Computed values

Pb3S2Br2 in C2/m was studied in DD-PBE0, where its calculated direct band gap equals 1.907 eV.
MgSn2I6 (magnesium tin iodide) in C2/m was studied in rev-vdW-DF2, where its formation energy from the elements equals -1.00 eV per atom.
the Ru-Rh-Ni-Al compound RuRhNi3Al5 in P4mm was studied in PET-OMat-S (machine-learned potential), where its volume per atom equals 12.7 Å³/atom.
CsTiI3 in P63/mmc was studied in PBEsol, where its near-Fermi-level density of states (DOS, window half-width ≈ 0.2 eV) equals 0.773 states/eV per atom, its degree of spin polarisation around EF equals 82.56 % and its largest local spin magnetic moment μ_spin equals 1.046 Bohr magnetons.
scheelite-type calcium wolframate (under uniaxial strain of -1.5% in the [001] direction) was studied in MACE-MPA-0 (machine-learned potential), where its strain energy equals 0.828 meV per atom and its axial stress under uniaxial loading (tensile positive) equals -1.292 GPa.
Within PBEsol, LuRu2GeSi in I4mm (fixed LaRu2GeSi cell) is found to have a nearest-neighbor distance averaged over all atoms of 2.555 Å and an avg. NN distance at the Lu site (18 neighbors) of 3.312 Å.
Within N12-SX, TaVSi2As2 in P4mm is found to have a near-Fermi-level density of states (DOS, window half-width ≈ 0.2 eV) of 0.152 states/eV per atom.
Within PET-OMat-S (machine-learned potential), La4Y2C3Se3 in C2/m is found to have a volume per atom of 23.3 Å³/atom.
Within PBEsol, Nb8Sn3AuC4 (niobium tin gold carbide) in Imm2 (at p = 3 GPa) is found to have a volume per atom of 15.1 Å³/atom.
ScB3N4 in P-43m was studied in HSE06, where its volume per atom equals 7.7 Å³/atom.
Within LDA, In3Ga2P5 in I-4m2 is found to have a hole effective mass mh* harmonically averaged over directions of 0.137 mₑ.
IrPdSi in P4/nmm was studied in LDA, where its calculated E_gap equals 0.00 eV.
NaAgSe (sodium silver selenide) in Cmme was studied in PBEsol (remark: without LO-TO splitting), where its highest Γ-point phonon frequency equals 246 cm-1.
Within PET-OMat-S (machine-learned potential), Zr2Ti2Mo3N7 in R3m is found to have a lowest zone-center optical phonon frequency (negative if imaginary) of 76.10 cm-1.
Within SevenNet-0 (machine-learned potential), Sr2LaRuO6 (strontium lanthanum ruthenium oxide) in P4/mmm is found to have a lowest zone-center optical phonon frequency (negative if imaginary) of -227.0 cm-1.
the Ag-Cu-Al compound Ag4Cu3Al in I4/mmm (under uniaxial strain of +3.6% in the [001] direction) was studied in LDA, where its near-Fermi-level density of states (DOS, window half-width ≈ 0.2 eV) equals 0.282 states/eV per atom.
Within r2SCAN, Ag2ZnSnS4 in Ama2 (remark: doubtful: it includes the strain energy of another functional's geometry) is found to have a formation energy from the elements of -0.48 eV per atom.
Within r2SCAN, Sc3Ti3FeBiSb in P-62m is found to have a volume per atom of 20.6 Å³/atom.
the Eu-Ni-In compound EuNi2In2 in C2/m was studied in PBEsol+SOC, where its net spin moment equals 1.35 μB/atom.
Within MACE-MPA-0 (machine-learned potential), SrSbO3 in C2/m is found to have a Hill shear modulus of 32.15 GPa, a Hill-averaged Young's modulus of 88.14 GPa, a Poisson's ratio (Voigt–Reuss–Hill average) of 0.371, a polycrystalline longitudinal elastic wave velocity vl of 5.213 km s⁻¹, an aggregate shear-wave velocity VS of 2.363 km s⁻¹ and a Debye temperature from elastic constants of 322.7 K.
Within PBEsol, Li2PbGeS3Se in Cmc21 (ordered, space group Cm, 39% unlike pairs) is found to have a formation energy from the elements of -0.81 eV per atom.
Within r2SCAN, ordered Mo0.25W0.75Rh2 in P-1 is found to have a volumetric mass density of 14.29 g cm⁻³, a nearest-neighbor distance averaged over all atoms of 2.692 Å, an a of 5.505 Å, a b of 8.450 Å and a lattice parameter c of 8.450 Å.
Within OFR2, the Zr-Ir-Co compound ZrIrCo4 in F-43m (uniaxial [001] strain of +1.5%, laterally clamped) is found to have a near-Fermi-level density of states (DOS, window half-width ≈ 0.2 eV) of 1.149 states/eV per atom, a degree of spin polarisation around EF of -60.32 % and a largest local spin magnetic moment μ_spin of 1.551 Bohr magnetons.
Within r²SCAN-L, the Ti-W compound TiW in Cmmm (remark: doubtful: it includes the strain energy of another functional's geometry) is found to have a relative energy vs. Fd-3m ordering of 20.86 meV per atom.